{"compound": "LaOH(11-20) surface", "space_group": "No. 166", "system": "8.0 Å thick film", "method": "TASK", "IP [eV]": 4.11}
{"compound": "Ir2PtNiAl4", "space_group": "No. 99", "method": "HSE", "theoretical bandgap [eV]": 0.00}
{"compound": "Sc3RuGa2Al3", "space_group": "No. 157", "system": "neutral Ru self-interstitial (Ru_i), 27-atom cell, chemical potentials of the pure elements", "method": "HSE", "remark": "doubtful: it includes the strain energy of another functional's geometry", "formation energy [eV]": 1.81}
{"compound": "VSiSb", "space_group": "P4/nmm", "method": "HSE", "D(E) averaged from about 0.2 eV below to about 0.2 eV above EF [states/eV per atom]": 0.127}
{"compound": "In2Al3Sb5", "space_group": "I-4m2", "method": "GGA-PBEsol", "K0 [GPa]": 49}
{"compound": "SrAs", "space_group": "Immm", "system": "(100) surface, 11.4 Å film", "method": "HSE", "IP [eV]": 3.14}
{"compound": "Hf3GaN", "space_group": "No. 63", "method": "r²SCAN", "cell parameter a [Å]": 3.341, "b [Å]": 11.23, "c lattice constant [Å]": 8.703}
{"compound": "RhAl5", "space_group": "No. 140", "system": "Ag dopant on a Rh site (Ag_Rh), 12.5% Ag-doped", "method": "HISS", "D(E) averaged from about 0.4 eV below to about 0.4 eV above EF [states/eV per atom]": 0.196}
{"compound": "Mg3La4Ge(1 1 0) surface", "space_group": "No. 123", "system": "11.1 Å thick film", "method": "PET-MAD-S 1.6 (machine-learned potential)", "surface energy σ [J m-2]": 0.85}
{"compound": "Y5Cu4Ga(1 1 0) surface", "space_group": "No. 123", "system": "7.3 Å thick film", "method": "PET-MAD-S 1.6 (machine-learned potential)", "surface energy σ [J m-2]": 1.07}
{"compound": "Pd5Ni", "space_group": "No. 155", "method": "GAM", "D(E) averaged from about 0.2 eV below to about 0.2 eV above EF [states/eV per atom]": 1.785, "spin polarisation near the Fermi level [%]": -80.40, "maximum local spin moment [Bohr magnetons]": 1.020}
{"compound": "Sr2Pd4Ge3Si", "space_group": "No. 115", "system": "Pt dopant on a Pd site (Pt_Pd) (site 3 of 3), 1 in every 16 substituted", "method": "SevenNet-l3i5 (machine-learned potential)", "substitution energy [eV]": -0.51}
{"compound": "WAlO4", "space_group": "No. 12", "system": "Be dopant on an Al site (Be_Al), 1 in every 6 substituted", "method": "HSE", "theoretical max. energy gap near EF [eV]": 1.273, "theoretical energy of the lowest unoccupied state relative to the highest occupied state [eV]": 0.000}
{"compound": "AgHg2I5", "space_group": "No. 1", "system": "neutral I self-interstitial (I_i), 32-site supercell", "method": "optB88-vdW", "total spin moment per cell [Bohr magnetons]": 0.997, "maximum local spin moment [Bohr magnetons]": 0.225}
{"compound": "PdNi2Si4", "space_group": "R-3m", "system": "Ga substituting for Si (9-fold site), 1 in 16", "method": "r²SCAN", "cell parameter a [Å]": 3.670, "c lattice constant [Å]": 24.55, "average distance from the impurity site to the 9 nearest atoms [Å]": 2.706, "ΔV/V (per-atom volumes) [%]": 0.489}
{"compound": "RhPd2Pt6", "space_group": "No. 71", "method": "r2SCAN+SOC", "D(E) averaged from about 0.4 eV below to about 0.4 eV above EF [states/eV per atom]": 1.478, "RhPt8–RhPd8 mixing energy (I4/mmm endmembers as reference) [meV/atom]": -22.45}
{"compound": "PdAg3(10-11) surface", "space_group": "No. 194", "system": "10.1 Å thick film", "method": "r²SCAN", "D(E) averaged from about 0.2 eV below to about 0.2 eV above EF [states/eV per atom]": 0.239}
{"compound": "Al2PAs", "space_group": "C2/m", "method": "DFT-LDA", "D(E) averaged from about 0.4 eV below to about 0.4 eV above EF [states/eV per atom]": 0.213}
{"compound": "InRhCu10", "space_group": "Cm", "method": "PET-OMAD-S (machine-learned potential)", "modulus of rigidity (Hill average) [GPa]": 45.89, "aggregate Young's modulus Y (VRH) [GPa]": 125.0, "maximum zone-centre vibrational frequency of the computational cell [cm⁻¹]": 283.4, "RhCu5–InCu5 mixing energy (Amm2 endmembers as reference) [meV/atom]": -47.98, "Hill-averaged Poisson ratio": 0.362, "polycrystalline longitudinal sound velocity [km/s]": 4.711}
{"compound": "In3Ga5N8", "space_group": "Cm", "system": "neutral Ga vacancy (site 3 of 3), 32-atom cell", "method": "r2SCAN+rVV10", "theoretical energy of the lowest unoccupied state relative to the highest occupied state [eV]": 0.168}
{"compound": "Ta3Nb2V2N7", "space_group": "No. 156", "method": "r²SCAN", "cell parameter a [Å]": 2.897, "c lattice constant [Å]": 19.67}
{"compound": "Sn5Ge7", "space_group": "No. 3", "system": "In dopant on a Ge site (In_Ge) (site 4 of 4), 1 in every 14 substituted", "method": "r²SCAN", "D(E) averaged from about 0.4 eV below to about 0.4 eV above EF [states/eV per atom]": 0.139}
{"compound": "Ba3Ti2MnO9", "space_group": "No. 164", "method": "GGA-PBEsol", "maximum local spin moment [Bohr magnetons]": 2.595, "magnetocrystalline anisotropy per atom (positive favours an easy axis over an easy plane) [meV/atom]": -0.001, "magnetocrystalline anisotropy energy per unit volume (positive values favor an easy axis) [MJ/m³]": -0.010, "orbital magnetic moment of the most magnetic element [Bohr magnetons]": -0.020}
{"compound": "GeCu2O4", "space_group": "Fddd", "system": "P substituting for Ge, 1 in 4", "method": "DFT-LDA", "remark": "not the ground state", "D(E) averaged from about 0.4 eV below to about 0.4 eV above EF [states/eV per atom]": 0.545, "total spin moment per cell [Bohr magnetons]": 0.007, "maximum local spin moment [Bohr magnetons]": 0.001}